Relaxed structures from a DFT study of CH2CH2I adsorbed on Ru(0001) precovered with 1.9 (MeCp) per nm²

They can include metastable forms and reference structures, such as a clean host or a free molecule. Learned potentials proposed many of the starting structures, and made any amorphous part.

A slab (C20H25IRu100), relaxed in rev-vdW-DF2 with the first 50 atoms held:
146
Lattice="13.5531 0 0 -6.7765 11.7373 0 0 0 22.5" pbc="T T F"
Ru 0 1.565 6
Ru 2.711 1.565 6
Ru 5.421 1.565 6
Ru 8.132 1.565 6
Ru 10.842 1.565 6
Ru -1.355 3.912 6
Ru 1.355 3.912 6
Ru 4.066 3.912 6
Ru 6.777 3.912 6
Ru 9.487 3.912 6
Ru -2.711 6.26 6
Ru 0 6.26 6
Ru 2.711 6.26 6
Ru 5.421 6.26 6
Ru 8.132 6.26 6
Ru -4.066 8.607 6
Ru -1.355 8.607 6
Ru 1.355 8.607 6
Ru 4.066 8.607 6
Ru 6.776 8.607 6
Ru -5.421 10.955 6
Ru -2.711 10.955 6
Ru 0 10.955 6
Ru 2.711 10.955 6
Ru 5.421 10.955 6
Ru 1.355 0.782 8.138
Ru 4.066 0.782 8.138
Ru 6.777 0.782 8.138
Ru 9.487 0.782 8.138
Ru 12.198 0.782 8.138
Ru 0 3.13 8.138
Ru 2.711 3.13 8.138
Ru 5.421 3.13 8.138
Ru 8.132 3.13 8.138
Ru 10.843 3.13 8.138
Ru -1.355 5.477 8.138
Ru 1.355 5.477 8.138
Ru 4.066 5.477 8.138
Ru 6.777 5.477 8.138
Ru 9.487 5.477 8.138
Ru -2.711 7.825 8.138
Ru 0 7.825 8.138
Ru 2.711 7.825 8.138
Ru 5.421 7.825 8.138
Ru 8.132 7.825 8.138
Ru -4.066 10.172 8.138
Ru -1.355 10.172 8.138
Ru 1.355 10.172 8.138
Ru 4.066 10.172 8.138
Ru 6.777 10.172 8.138
Ru -2.707 6.25 10.241
Ru 2.71 10.957 10.242
Ru -0.004 1.574 10.274
Ru 2.726 1.574 10.27
Ru 5.418 1.574 10.261
Ru 8.124 1.566 10.281
Ru 10.842 1.567 10.281
Ru -1.356 3.91 10.269
Ru 1.353 3.909 10.281
Ru 4.069 3.912 10.274
Ru 6.771 3.917 10.268
Ru 9.487 3.913 10.29
Ru 0.002 6.257 10.268
Ru 2.71 6.262 10.277
Ru 5.418 6.261 10.273
Ru 8.136 6.261 10.277
Ru -4.071 8.602 10.266
Ru -1.353 8.605 10.283
Ru 1.36 8.601 10.262
Ru 4.059 8.607 10.273
Ru 6.776 8.602 10.294
Ru -5.415 10.947 10.275
Ru -2.715 10.95 10.273
Ru -0.002 10.951 10.269
Ru 5.413 10.953 10.287
Ru 1.373 0.8 12.326
Ru 9.495 0.817 12.321
Ru 8.151 3.128 12.319
Ru 10.84 3.111 12.334
Ru -0.009 3.169 12.334
Ru 2.684 3.168 12.317
Ru 1.351 5.449 12.324
Ru -1.325 5.452 12.328
Ru 4.079 5.469 12.325
Ru 6.739 5.483 12.319
Ru -0.009 7.814 12.317
Ru 5.41 7.803 12.318
Ru -4.059 10.164 12.327
Ru -1.355 10.156 12.318
Ru 1.362 10.155 12.345
Ru 6.782 10.182 12.33
Ru 4.056 0.797 12.354
Ru 6.785 0.786 12.355
Ru 12.202 0.815 12.352
Ru 9.49 5.47 12.383
Ru -2.704 7.826 12.353
Ru 2.703 7.785 12.441
Ru 4.065 10.157 12.399
Ru 5.424 3.138 12.469
Ru 8.111 7.819 12.459
C 5.538 0.314 14.41
C -3.038 6.455 14.419
C 4.324 1.116 14.477
C 6.697 1.182 14.481
C 9.182 5.882 14.496
C -3.134 7.909 14.461
C -4.575 8.23 14.521
C 4.033 9.472 14.501
C 1.693 9.848 14.459
C 3.014 10.49 14.454
I 0.087 0.094 14.606
C 4.745 2.531 14.594
C 6.181 2.565 14.561
C 8.22 7.007 14.582
C 3.346 8.164 14.552
C 1.931 8.392 14.553
H -2.148 5.906 14.744
H -1.218 10.992 14.696
H -0.077 7.557 14.758
H 3.178 11.515 14.801
H -4.947 9.168 14.943
H 3.429 0.756 14.993
H 7.633 0.891 14.961
H 6.763 3.377 15.003
H 2.846 3.514 14.983
H 9.003 4.943 15.028
H 6.339 6.006 15.011
H 3.801 7.277 14.997
H -2.392 8.515 14.985
H 5.01 9.632 14.956
H 0.868 10.29 15.027
H 1.238 6.433 15.177
C 0.931 7.488 15.219
H 11.187 3.054 15.322
C 3.891 3.516 15.345
H -0.08 3.965 15.319
H 4.273 4.543 15.252
H 6.319 7.764 15.284
C 6.942 6.861 15.363
C -0.653 3.881 16.25
C -1.892 3.392 16.251
H 0.813 7.786 16.279
H 3.87 3.243 16.418
H 7.177 6.694 16.432
H 11.075 3.302 17.169
H -0.162 4.216 17.168

A slab (C20H25IRu100), relaxed in rev-vdW-DF2 with the first 50 atoms held:
146
Lattice="13.5531 0 0 -6.7765 11.7373 0 0 0 22.5" pbc="T T F"
Ru 0 1.565 6
Ru 2.711 1.565 6
Ru 5.421 1.565 6
Ru 8.132 1.565 6
Ru 10.842 1.565 6
Ru -1.355 3.912 6
Ru 1.355 3.912 6
Ru 4.066 3.912 6
Ru 6.777 3.912 6
Ru 9.487 3.912 6
Ru -2.711 6.26 6
Ru 0 6.26 6
Ru 2.711 6.26 6
Ru 5.421 6.26 6
Ru 8.132 6.26 6
Ru -4.066 8.607 6
Ru -1.355 8.607 6
Ru 1.355 8.607 6
Ru 4.066 8.607 6
Ru 6.776 8.607 6
Ru -5.421 10.955 6
Ru -2.711 10.955 6
Ru 0 10.955 6
Ru 2.711 10.955 6
Ru 5.421 10.955 6
Ru 1.355 0.782 8.138
Ru 4.066 0.782 8.138
Ru 6.777 0.782 8.138
Ru 9.487 0.782 8.138
Ru 12.198 0.782 8.138
Ru 0 3.13 8.138
Ru 2.711 3.13 8.138
Ru 5.421 3.13 8.138
Ru 8.132 3.13 8.138
Ru 10.843 3.13 8.138
Ru -1.355 5.477 8.138
Ru 1.355 5.477 8.138
Ru 4.066 5.477 8.138
Ru 6.777 5.477 8.138
Ru 9.487 5.477 8.138
Ru -2.711 7.825 8.138
Ru 0 7.825 8.138
Ru 2.711 7.825 8.138
Ru 5.421 7.825 8.138
Ru 8.132 7.825 8.138
Ru -4.066 10.172 8.138
Ru -1.355 10.172 8.138
Ru 1.355 10.172 8.138
Ru 4.066 10.172 8.138
Ru 6.777 10.172 8.138
Ru 5.419 10.95 10.248
Ru 0 1.569 10.291
Ru 2.721 1.558 10.274
Ru 5.421 1.563 10.278
Ru 8.14 1.563 10.295
Ru 10.839 1.558 10.281
Ru -1.343 3.917 10.255
Ru 1.357 3.912 10.271
Ru 4.07 3.917 10.262
Ru 6.784 3.915 10.27
Ru 9.48 3.909 10.263
Ru 2.715 6.25 10.278
Ru -2.702 6.266 10.262
Ru -0.005 6.251 10.278
Ru 5.422 6.254 10.276
Ru 8.124 6.26 10.267
Ru -4.07 8.602 10.278
Ru -1.372 8.612 10.262
Ru 1.347 8.615 10.282
Ru 4.064 8.602 10.284
Ru 6.78 8.604 10.26
Ru -5.418 10.959 10.264
Ru -2.716 10.962 10.263
Ru -0.007 10.967 10.262
Ru 2.712 10.964 10.27
Ru 1.359 0.804 12.307
Ru 6.788 0.823 12.319
Ru 0.041 3.127 12.32
Ru 2.704 3.131 12.319
Ru 5.432 3.119 12.313
Ru 8.13 3.12 12.324
Ru 10.858 3.129 12.309
Ru 9.49 5.5 12.331
Ru -2.735 7.818 12.306
Ru -0.017 7.833 12.321
Ru 2.687 7.842 12.321
Ru 8.116 7.836 12.312
Ru -1.357 10.174 12.337
Ru 1.341 10.185 12.32
Ru 4.067 10.177 12.337
Ru 6.794 10.165 12.309
Ru 4.069 0.793 12.441
Ru 12.223 0.787 12.399
Ru 4.096 5.443 12.379
Ru -1.386 5.462 12.436
Ru 1.359 5.453 12.356
Ru 6.799 5.457 12.442
Ru 5.422 7.812 12.407
Ru -4.082 10.172 12.421
Ru 9.485 0.794 12.468
C -1.796 4.456 14.314
H 9.89 5.547 14.348
C -2.546 5.696 14.27
H 11.113 3.549 14.396
C 5.291 11.368 14.431
C 4.87 0.064 14.501
C 11.725 1.027 14.518
C 4.685 5.671 14.473
C 6.963 6.303 14.539
C 4.779 7.142 14.479
C 6.158 7.539 14.512
C -3.126 9.798 14.483
C -1.757 10.338 14.45
C 4.063 10.564 14.451
C -4.062 10.888 14.539
C 3.477 0.424 14.581
C 10.248 1.107 14.578
C 6.077 5.172 14.568
I 1.163 7.025 14.619
C 2.941 11.515 14.563
H 1.161 10.259 14.68
H 6.256 10.969 14.759
H 5.661 0.719 14.873
H 5.809 3.041 14.887
H -0.892 4.363 14.926
H -2.23 6.559 14.867
H 3.968 7.758 14.854
H 6.513 8.473 14.948
H -3.353 8.796 14.855
H 12.379 1.765 14.985
H 9.715 1.938 15.045
H 7.969 6.276 14.962
H 4.029 9.633 15.021
H -0.96 9.835 15.004
H -5.046 10.806 15.004
H 1.921 1.838 15.109
H 3.9 5.178 15.061
H 3.563 2.499 15.214
H 7.459 3.624 15.193
C 1.655 11.102 15.211
H 7.718 0.198 15.257
C 6.394 3.89 15.285
C 2.961 1.593 15.38
H 1.85 10.74 16.239
H 6.143 3.991 16.359
H 2.988 1.354 16.461

A slab (C20H25IRu100), relaxed in rev-vdW-DF2 with the first 50 atoms held:
146
Lattice="13.5531 0 0 -6.7765 11.7373 0 0 0 22.5" pbc="T T F"
Ru 0 1.565 6
Ru 2.711 1.565 6
Ru 5.421 1.565 6
Ru 8.132 1.565 6
Ru 10.842 1.565 6
Ru -1.355 3.912 6
Ru 1.355 3.912 6
Ru 4.066 3.912 6
Ru 6.777 3.912 6
Ru 9.487 3.912 6
Ru -2.711 6.26 6
Ru 0 6.26 6
Ru 2.711 6.26 6
Ru 5.421 6.26 6
Ru 8.132 6.26 6
Ru -4.066 8.607 6
Ru -1.355 8.607 6
Ru 1.355 8.607 6
Ru 4.066 8.607 6
Ru 6.776 8.607 6
Ru -5.421 10.955 6
Ru -2.711 10.955 6
Ru 0 10.955 6
Ru 2.711 10.955 6
Ru 5.421 10.955 6
Ru 1.355 0.782 8.138
Ru 4.066 0.782 8.138
Ru 6.777 0.782 8.138
Ru 9.487 0.782 8.138
Ru 12.198 0.782 8.138
Ru 0 3.13 8.138
Ru 2.711 3.13 8.138
Ru 5.421 3.13 8.138
Ru 8.132 3.13 8.138
Ru 10.843 3.13 8.138
Ru -1.355 5.477 8.138
Ru 1.355 5.477 8.138
Ru 4.066 5.477 8.138
Ru 6.777 5.477 8.138
Ru 9.487 5.477 8.138
Ru -2.711 7.825 8.138
Ru 0 7.825 8.138
Ru 2.711 7.825 8.138
Ru 5.421 7.825 8.138
Ru 8.132 7.825 8.138
Ru -4.066 10.172 8.138
Ru -1.355 10.172 8.138
Ru 1.355 10.172 8.138
Ru 4.066 10.172 8.138
Ru 6.777 10.172 8.138
Ru 5.415 1.562 10.242
Ru -0.001 1.574 10.278
Ru 2.711 1.578 10.266
Ru 8.134 1.574 10.275
Ru 10.848 1.562 10.273
Ru -1.345 3.912 10.283
Ru 1.351 3.906 10.274
Ru 4.066 3.914 10.287
Ru 6.781 3.907 10.266
Ru 9.485 3.913 10.286
Ru -2.713 6.268 10.274
Ru -0.002 6.267 10.259
Ru 2.712 6.264 10.27
Ru 5.428 6.254 10.268
Ru 8.131 6.257 10.26
Ru -4.067 8.607 10.271
Ru -1.358 8.598 10.262
Ru 1.367 8.608 10.274
Ru 4.071 8.611 10.263
Ru 6.765 8.611 10.283
Ru -5.424 10.941 10.28
Ru -2.718 10.951 10.265
Ru 0.007 10.957 10.286
Ru 2.716 10.956 10.281
Ru 5.426 10.956 10.259
Ru 1.371 0.793 12.341
Ru 4.056 0.791 12.313
Ru 9.517 0.781 12.322
Ru 12.17 0.802 12.327
Ru 10.848 3.143 12.32
Ru 2.708 3.162 12.324
Ru -1.367 5.468 12.306
Ru 1.367 5.472 12.315
Ru 4.054 5.458 12.328
Ru 6.82 5.481 12.319
Ru 9.486 5.493 12.322
Ru 8.133 7.802 12.322
Ru -4.097 10.16 12.324
Ru -1.376 10.181 12.33
Ru 1.379 10.193 12.314
Ru 6.799 10.167 12.322
Ru 6.791 0.796 12.366
Ru -0.005 3.144 12.409
Ru 5.412 3.136 12.371
Ru -0.017 7.811 12.398
Ru 2.707 7.824 12.359
Ru 5.447 7.808 12.389
Ru 8.172 3.138 12.467
Ru -2.727 7.818 12.454
Ru 4.079 10.179 12.455
C 5.746 1.836 14.409
C 4.23 7.341 14.434
C -0.276 9.072 14.439
C -1.508 9.858 14.447
C 7.062 1.208 14.476
C 5.895 3.282 14.474
C 7.346 3.549 14.545
C -0.602 7.667 14.522
C 3.001 8.129 14.467
C 5.391 8.205 14.532
C -2.61 8.886 14.512
C 3.426 9.544 14.533
C 4.863 9.591 14.538
C 8.059 2.302 14.582
C -0.149 3.343 14.579
C -2.082 7.549 14.594
H 4.827 1.328 14.726
H -0.091 4.442 14.735
H 4.257 6.291 14.752
H 0.681 9.489 14.761
H -1.151 3.019 14.907
H -3.598 9.153 14.897
H 7.213 0.273 15.024
I 1.149 0.531 14.965
H 9.914 1.232 14.986
H 5.163 3.911 14.986
H 7.752 4.465 14.98
H 0.042 6.938 15.02
H 2.131 7.764 15.019
H 2.812 10.326 14.983
H 5.43 10.414 14.976
H -1.573 10.811 14.977
H -2.379 5.457 15.106
H 7.485 8.42 15.053
H 1.922 3.113 15.247
H 6.849 6.768 15.226
H 9.994 2.984 15.27
H 9.723 6.47 15.269
C 9.339 2.103 15.35
C 0.905 2.742 15.447
C -2.737 6.457 15.4
C 6.599 7.833 15.353
H 9.109 1.934 16.42
H 6.409 8.022 16.427
H 0.687 2.71 16.526
H -2.514 6.597 16.475

A slab (C20H25IRu100), relaxed in rev-vdW-DF2 with the first 50 atoms held:
146
Lattice="13.5531 0 0 -6.7765 11.7373 0 0 0 22.5" pbc="T T F"
Ru 0 1.565 6
Ru 2.711 1.565 6
Ru 5.421 1.565 6
Ru 8.132 1.565 6
Ru 10.842 1.565 6
Ru -1.355 3.912 6
Ru 1.355 3.912 6
Ru 4.066 3.912 6
Ru 6.777 3.912 6
Ru 9.487 3.912 6
Ru -2.711 6.26 6
Ru 0 6.26 6
Ru 2.711 6.26 6
Ru 5.421 6.26 6
Ru 8.132 6.26 6
Ru -4.066 8.607 6
Ru -1.355 8.607 6
Ru 1.355 8.607 6
Ru 4.066 8.607 6
Ru 6.776 8.607 6
Ru -5.421 10.955 6
Ru -2.711 10.955 6
Ru 0 10.955 6
Ru 2.711 10.955 6
Ru 5.421 10.955 6
Ru 1.355 0.782 8.138
Ru 4.066 0.782 8.138
Ru 6.777 0.782 8.138
Ru 9.487 0.782 8.138
Ru 12.198 0.782 8.138
Ru 0 3.13 8.138
Ru 2.711 3.13 8.138
Ru 5.421 3.13 8.138
Ru 8.132 3.13 8.138
Ru 10.843 3.13 8.138
Ru -1.355 5.477 8.138
Ru 1.355 5.477 8.138
Ru 4.066 5.477 8.138
Ru 6.777 5.477 8.138
Ru 9.487 5.477 8.138
Ru -2.711 7.825 8.138
Ru 0 7.825 8.138
Ru 2.711 7.825 8.138
Ru 5.421 7.825 8.138
Ru 8.132 7.825 8.138
Ru -4.066 10.172 8.138
Ru -1.355 10.172 8.138
Ru 1.355 10.172 8.138
Ru 4.066 10.172 8.138
Ru 6.777 10.172 8.138
Ru -1.358 3.907 10.229
Ru 0.012 1.564 10.285
Ru 2.715 1.568 10.255
Ru 5.419 1.57 10.285
Ru 8.132 1.569 10.284
Ru 10.843 1.563 10.28
Ru 1.35 3.912 10.279
Ru 4.075 3.908 10.259
Ru 6.777 3.922 10.268
Ru 9.495 3.92 10.269
Ru -2.698 6.255 10.29
Ru -0.012 6.255 10.292
Ru 2.714 6.261 10.271
Ru 5.419 6.263 10.272
Ru 8.134 6.252 10.264
Ru -4.059 8.607 10.27
Ru -1.351 8.609 10.269
Ru 1.358 8.617 10.282
Ru 4.068 8.62 10.292
Ru 6.774 8.609 10.261
Ru -5.409 10.959 10.266
Ru -2.711 10.963 10.271
Ru -0.008 10.961 10.265
Ru 2.716 10.958 10.264
Ru 5.423 10.957 10.27
Ru 1.34 0.795 12.311
Ru 6.767 0.833 12.318
Ru 12.242 0.761 12.313
Ru 2.726 3.111 12.307
Ru 5.425 3.138 12.319
Ru 8.135 3.128 12.311
Ru 10.838 3.143 12.34
Ru 1.374 5.488 12.329
Ru 4.062 5.451 12.344
Ru -2.68 7.82 12.317
Ru -0.023 7.84 12.319
Ru 2.72 7.805 12.332
Ru 5.432 7.847 12.318
Ru 8.112 7.836 12.332
Ru 6.781 10.181 12.312
Ru 9.511 0.806 12.353
Ru 0.034 3.109 12.35
Ru -1.339 5.486 12.447
Ru 6.76 5.471 12.418
Ru 9.451 5.491 12.421
Ru -4.065 10.188 12.399
Ru -1.349 10.186 12.357
Ru 1.374 10.167 12.375
Ru 4.085 10.182 12.446
Ru 4.07 0.809 12.451
C -1.282 3.959 14.037
H -0.352 3.324 14.277
H 11.351 3.355 14.329
C 7.985 7.467 14.441
C 1.604 11.482 14.43
C 4.748 0.25 14.532
C 9.63 0.492 14.487
C 8.732 5.217 14.53
C 6.819 6.574 14.477
C 9.161 6.59 14.461
C -3.009 9.858 14.468
C 1.888 10.065 14.496
C -1.712 10.543 14.459
C -4.068 10.83 14.527
C 3.326 0.437 14.592
C 7.249 5.2 14.574
C -1.223 5.309 14.583
I 2.712 6.172 14.637
C 3.36 9.936 14.578
C 3.939 11.242 14.603
H 7.429 0.184 14.734
H 12.517 0.72 14.845
H -3.422 6.924 14.822
H 5.836 6.904 14.827
H -3.113 8.836 14.827
H 5.435 0.989 14.95
H 9.693 1.461 14.989
H 9.316 4.433 15.019
H -0.271 5.628 15.013
H 7.976 8.414 14.988
H 3.848 9.068 15.021
H 1.223 9.342 14.971
H -0.876 10.126 15.03
H -5.042 10.635 14.981
H 1.618 1.697 15.062
H 6.855 3.136 15.089
H -2.092 5.658 15.144
H 3.191 2.515 15.195
H 5.43 4.199 15.197
H 5.942 10.736 15.245
C 5.234 11.577 15.288
C 2.671 1.558 15.357
C 6.516 4.149 15.366
H 11.808 0.082 16.35
H 2.695 1.331 16.44
H 6.705 4.289 16.448
